DFT results

O_i in a-In-Ga-O (In:Ga = 1:5), at a site where it rests at charge 0 as a peroxide ion, with O bonded to Ga at 1.94 Å, Ga at 1.95 Å, and O bonded to Ga at 1.94 Å, Fermi level at the conduction band minimum, against ½O2
functional: DD-PBE0
remark: a learned potential made the glass; not checked against measurements, and a related check on crystals missed; one site in one model
energy required to form the defect in charge state 0: 1.15 eV

indium phosphide, Cl dopant on a P site
functional: r2SCAN+rVV10
closest chlorine–indium distance, charge state +2: 2.81 Å
magnitude of the Cl displacement from its lattice site for defect charge +2: 0.05 Å
closest chlorine–indium distance, charge state 0: 2.57 Å
magnitude of the Cl displacement from its lattice site for defect charge 0: 1.14 Å

wurtzite GaN in P63mc, Co on Ga's site, charge -1, 3 unpaired electrons, no free-carrier scattering, 1e20 defects/cm³
functional: r2SCAN + T-matrix and Boltzmann transport
remark: this method missed its lab check on dopants that give free carriers; the defect's scattering is probably a little low; leaves out scattering by the defect's spin or reorientation
in-plane (⊥ c) lattice thermal conductivity at room temperature: 189 W/m·K
c-axis lattice thermal conductivity κL at room temperature: 190 W/m·K

orthorhombic Rh8Sr3B6 in Fmmm, No. 69, r2SCAN-optimized geometry with lattice parameters a < b < c
functional: DFT-PBEsol
ρ₀λ product along a (constant mean free path approximation): 20.5 ×10⁻¹⁶ Ω m²
ρ₀λ product along b (constant mean free path approximation): 23.4 ×10⁻¹⁶ Ω m²
(ρ₀λ)_c, constant mean free path: 20.6 ×10⁻¹⁶ Ω m²
ρ·λ (constant-MFP model, with ρ taken as 3/Tr σ): 21.4 ×10⁻¹⁶ Ω m²

NO* on Rh(111), cell cross-section 1.01 nm^2
functional: RPBE//rev-vdW-DF2
coverage-averaged adsorption energy at 1.0/nm², per adsorbate, negative when stable: -2.01 eV
coverage-averaged adsorption energy at 4.0/nm², per adsorbate, negative when stable: -1.98 eV
coverage-averaged adsorption energy at 6.0/nm², per adsorbate, negative when stable: -1.94 eV
coverage-averaged adsorption energy at 7.9/nm², per adsorbate, negative when stable: -1.91 eV
coverage-averaged adsorption energy at 9.9/nm², per adsorbate, negative when stable: -1.72 eV
coverage-averaged adsorption energy at 11.9/nm², per adsorbate, negative when stable: -1.58 eV

amorphous In-Zn-O with In:Zn = 1:2, Zn atom (bonded to 4 O at 1.91 to 2.02 Å) (the lower in coupling of 2 such), melt-quench model no. 1, without defects
functional: DFT-r2SCAN
remark: such values missed their lab check; a learned potential made the glass; the sign means little, as η is near 1
⁶⁷Zn quadrupole coupling constant (C_Q): 17.1 MHz
asymmetry parameter η of the electric field gradient tensor: 0.98

Co_4/F-TiN(111) (full F layer on the next N sites), no reaction with the surface
functional: RPBE
remark: the same calculation in r2SCAN+rVV10 missed its lab check; rests on an intact structure that is metastable against reacting with the surface; an idealized termination
energy of the heaped or upright form less the flat-lying form: -0.14 eV

amorphous SiO2 with 4.1 OH per nm², C atom (in C12H31MoN4; bonded to N and 3 C; one of 2 alike) of reacted Mo(NtBu)2(NMe2)2 (turned into C12H31MoN4 (with H from the slab, on O)), coverage 0.34 per nm²
functional: PBEsol ΔSCF on r2SCAN+rVV10 geometries
remark: not checked against measurements; one small patch, and a learned potential made the glass; the surface is metastable, as it has a lower form; other products may be lower
core-level C 1s binding-energy shift (relative to C bonded to N and 3 C in gaseous Mo(NtBu)2(NMe2)2): -0.01 eV

the reaction SiF2I* → SiF2* + I* on Si-terminated C49-TiSi2(021) (axes a < c < b)
functional: rev-vdW-DF2
remark: this method missed its lab check; a pose with a barely broken bond is lower; the surface itself rearranges; an earlier saddle may be higher
forward activation barrier from the adsorbed reactant: 0.00 eV

amorphous In-Ga-Zn oxide (In:Ga:Zn = 2:1:2), O atom (neighbours Ga at 1.84 Å (which has 4 O), Ga at 1.90 Å (3 O), In at 2.10 Å (5 O); 2.87 Å from the defect) at an O vacancy holding one H (charge -1; as H on metal; the missing O was bonded to 2 Ga and 1 Zn; nearest metals Zn at 1.7 Å, Ga at 1.8 Å, Ga at 2.6 Å, Zn at 2.9 Å and In at 3.2 Å)
functional: LAK ΔSCF on r2SCAN geometries
remark: not checked against measurements; a learned potential made the glass; it may ionize in a larger cell; metals trap two of the electrons, and in HSE06 such forms are almost never as stable as charge +1; includes a lasting rearrangement of the glass; without the cell's charged background, about 0.2 eV higher per unit of positive charge
oxygen 1s core-level binding energy minus its mean value in the film without defects: 0.11 eV

amorphous InGaZnO4 (a-InGaZnO4), O atom (bonded to 2 In and 1 Zn; 2.59 Å from the defect) at interstitial H (charge -1; as H on metal; nearest metals Zn at 1.6 Å, In at 2.0 Å, Zn at 2.5 Å, Zn at 2.5 Å and Ga at 3.0 Å)
functional: DFT-r2SCAN
remark: not checked against measurements; a learned potential made the glass; usually not the lowest form at this charge; without the cell's charged background, about 0.2 eV higher per unit of positive charge; with the core hole its sign may differ
O 1s binding energy shift without final-state effects, relative to the O average in the defect-free film: -0.44 eV
defect-induced initial-state shift in the O 1s binding energy of the same atom: -0.20 eV

cubic Al12W in Im-3, No. 204, structure optimized with r2SCAN
functional: DFT-r2SCAN
Sharvin conductance per unit area through the (001) plane: 0.322 ×10¹⁵ S/m²
Sharvin conductance per unit area through the (110) plane: 0.336 ×10¹⁵ S/m²
Sharvin conductance per unit area through the (111) plane: 0.331 ×10¹⁵ S/m²

bare wurtzite ZnO(10-10), recoil ejection of O from the surface, one trajectory with 7.07 eV imparted along the outward normal to the topmost atom, O, held to the surface by 3 O-Zn bonds, 1.34 nm² surface cell at 0 K
functional: r2SCAN molecular dynamics
potential energy change at 5.95 fs: 0.92 eV
potential energy change at 12.71 fs: 2.99 eV
potential energy change at 19.88 fs: 4.55 eV
potential energy change at 30.82 fs: 5.16 eV
potential energy change at 43.82 fs: 5.53 eV
potential energy change at 61.75 fs: 5.78 eV

cubic boron nitride in F-43m, No. 216, P interstitial, defects of charge +1 at 1×10²⁰ cm⁻³, 300 K, single-mode relaxation time approximation, no scattering by free electrons or holes
functional: HSE06 (partly with r2SCAN force constants) + T-matrix and Boltzmann transport
remark: the same calculation in r2SCAN missed its lab check on dopants that give free carriers; the defect's scattering is probably a little low
phonon frequency at 50% cumulative lattice thermal conductivity: 8.4 THz
phonon mean free path ℓ at which the normalised accumulated κ is 50%: 110 nm

unimolecular decomposition of CF2BrI(g) to CF2Br(g) and I(g)
functional: r2SCAN-D4//ωB97X-D3(BJ)
remark: not checked against measurements
D_0: 1.93 eV

unsupported (201) nanosheet comprising 12 cationic layers of antipolar Pbca-HfO2, hkl relative to a 10.0 Å × 5.2 Å × 5.0 Å cell, unpassivated
functional: one-shot HSE06 on r2SCAN+rVV10 orbitals and geometries
remark: not checked against measurements; the k-mesh can miss a band edge
mean IE of the two faces: 6.89 eV
electron affinity χ (two-surface average): 1.55 eV
theoretical Eg (counting any surface states): 5.33 eV

Si on the Co sublattice at the coincidence-site interface of B20 CoSi(001) and O-terminated α-quartz SiO2(0001), antisite in place of Co, 1.8 Å away from the interface plane, areal density one antisite per 1.54 nm², 8:7 cell matching, rotation angle 0°, SiO2 in-plane strains of 2.9% and 1.8%
functional: DFT-r2SCAN
remark: not checked against measurements; an idealized interface, with no sites tried inside the SiO2; the partner has distorted; the host has moments that may be an artifact; the interface was relaxed in a higher electronic state
impurity segregation energy with respect to a substitutional lattice site in bulk CoSi (negative if bound): -2.85 eV

bare Ru(0001) slab, reaction Ru(EtCp)(dmpd) → C14H19Ru* + H* (by C-H scission; Ru(EtCp)(dmpd) = (2,4-dimethylpentadienyl)(ethylcyclopentadienyl)ruthenium) at a full inhibitor layer of acetic acid (bound by AcOH → C2H3O2* + ½ H2; 7.6 per nm²), supercell area 1.57 nm², p_gas = 10 Pa
functional: transition-state theory on optB88-vdW//r2SCAN+rVV10
remark: not checked against measurements; from a constrained structure, not a true saddle; the final products' energy is unknown; the inhibitors move aside, over an unknown barrier; with estimated vibrations
log10 of the net turnover frequency in s⁻¹ at 150 °C, neglecting competing reactions: -38.9
log10 of the net turnover frequency in s⁻¹ at 250 °C, neglecting competing reactions: -31.7
log10 of the net turnover frequency in s⁻¹ at 350 °C, neglecting competing reactions: -26.8

Re in P63/mmc, I2 stacking fault on (0001), under 2% tensile biaxial strain in the plane
functional: LDA on r2SCAN geometries
remark: not checked against measurements
planar fault energy: 233 mJ/m²

electron-impact cracking of Mo(O2CH)2 gas to Mo(O2CH)⁺ + O2CH + 2e⁻
functional: CCSD(T)//ωB97X-D3(BJ)
remark: not checked against measurements
thermochemical onset at 0 K: 12.42 eV

atomic Si adsorbed on Si-terminated IrSi(011) (axes b < a < c)
functional: r2SCAN+rVV10//rev-vdW-DF2
remark: the same calculation in rev-vdW-DF2 missed its lab check
formation energy ΔEf with respect to gaseous SiH4 and H2: -0.67 eV

amorphous In-Zn-O with In:Zn = 1:1, O atom (neighbours Zn at 2.03 Å (which has 4 O), Zn at 2.07 Å (4 O), In at 2.10 Å (5 O), In at 2.18 Å (6 O); 2.52 Å from the defect) at an O vacancy holding one H (charge -1; as H on metal; the missing O was bonded to 2 In and 1 Zn; nearest metals In at 1.9 Å, Zn at 2.1 Å, In at 2.2 Å, In at 3.2 Å and Zn at 3.6 Å)
functional: LAK ΔSCF on r2SCAN geometries
remark: not checked against measurements; a learned potential made the glass; the structure isn't a minimum in HSE06; it may ionize in a larger cell; metals trap two of the electrons, and in HSE06 such forms are almost never as stable as charge +1; without the cell's charged background, about 0.2 eV higher per unit of positive charge
oxygen 1s core-level binding energy minus its mean value in the film without defects: -0.11 eV

Sc + W system (two neutral atoms in free space), positive sign corresponds to δ+ on W, lowest electronic state obtained
functional: scalar-relativistic r2SCAN
dipole moment at a separation of 0.7 Å: -1.05 D
dipole moment at a separation of 0.8 Å: -0.11 D
dipole moment at a separation of 0.9 Å: -0.04 D
dipole moment at a separation of 1 Å: 0.38 D
dipole moment at a separation of 1.1 Å: 0.35 D
dipole moment at a separation of 1.2 Å: -0.04 D

the aqueous cleavage of the Si-O bond of Si(OSiH3)2(CH3)-OSiH3 (a cluster model of a low-k organosilicate) by two HF, 3 further explicit waters, etchant at 1 mol/L, its parts already together, direct path with no adduct
functional: PBE0-D3(BJ)/SMD//B3LYP-D4
remark: this method missed its lab check; the change with temperature is unreliable
per-bond log10 TST rate (rate in s⁻¹) for 1 M preassociated etchant at T = 80 °C: -0.7

bare amorphous Al2O3, surface Al atom (bonded to 5 O; 2.4 Å below the adsorbate-free surface's top heavy atom) beside intact adsorbed HfCl4, coverage 0.90 per nm²
functional: PBEsol ΔSCF on r2SCAN+rVV10 geometries
remark: its lab check passed, but had no case like this; one small patch, and a learned potential made the glass; at best metastable, as a reacted form is lower
Al 2p3/2 BE shift from the substrate signal: 0.30 eV

Sc-substituted wurtzite AlN (12.5% cation-site substitution), σ = 0, single SQS configuration, Al42Sc6N48
functional: DFT-PBEsol
remark: the same calculation in r2SCAN+rVV10 missed its lab check
high-frequency dielectric constant perpendicular to the c axis: 4.87
optical dielectric constant along the c-axis: 5.13

wurtzite AlN in P63mc, La on Al's site
functional: DD-RSH-CAM
closest lanthanum–nitrogen distance, charge state +2: 2.22 Å
magnitude of the La displacement from its lattice site for defect charge +2: 0.14 Å
closest lanthanum–nitrogen distance, charge state +1: 2.24 Å
magnitude of the La displacement from its lattice site for defect charge +1: 0.15 Å
closest lanthanum–nitrogen distance, charge state 0: 2.26 Å
magnitude of the La displacement from its lattice site for defect charge 0: 0.01 Å

In in place of one Mo atom 2.1 Å below the Mo(110) surface
functional: rev-vdW-DF2
In z-coordinate relative to the top atoms of the clean slab (positive towards vacuum): -2.11 Å
In displacement from the ideal lattice site: 0.01 Å
shortest In–Mo distance: 2.80 Å
net charge on indium (Bader partitioning): -0.02 e
largest atomic displacement in the host lattice: 0.18 Å

free-standing Hf0.5Zr0.5O2 slab (parent phase: tetragonal P42/nmc, orientation: (101), cation layers: 3), orientation given in the axes of a 3.6 × 3.6 × 5.2 Å cell, Hf planes alternating with Zr planes, 4 H2O per surface, in-plane cell area 45 Å²
functional: LDA on r2SCAN+rVV10 geometries
remark: not checked against measurements; it may have no barrier to the lower form; sensitive to the arrangement of H; only metastable
absolute difference in E_vac between the top and bottom surfaces: 0.03 eV

gas-phase reaction AgCl(OH2) → AgCl + H2O
functional: a collision-limit estimate on ωB97M-V//PBE0-D3(BJ)
remark: not checked against measurements
log10 of the upper limit to the high-pressure-limit rate constant (s⁻¹) at 200 °C: 8.6
log10 of the upper limit to the high-pressure-limit rate constant (s⁻¹) at 300 °C: 10.0
log10 of the upper limit to the high-pressure-limit rate constant (s⁻¹) at 400 °C: 10.9

process LuH2(g) + e⁻ → LuH(g) + H⁺(g) + 2e⁻
functional: B2GP-PLYP-D3(BJ)//ωB97X-D3(BJ)
remark: not checked against measurements
thermochemical onset at 0 K: 15.73 eV

the gas-phase dissociative ionization e⁻ + HfCl(NH3) → Hf(NH3) + Cl⁺ + 2 e⁻
functional: ωB97M-V//ωB97X-D3(BJ)
remark: not checked against measurements
thermochemical onset at 0 K: 18.61 eV